abstraction by H in the gas phase, Al(CH3CH(CH3)O)(CH3)2 + H → Al(CH3CH(CH2)O)(CH3)2 + H2; ωB97X-D3(BJ); Hirshfeld partial charge on the Al atom of the first product: 0.60 e; distance between the two newly bonded H atoms in the second product: 0.76 Å; second-product Mayer bond order for the new H-H bond: 1.00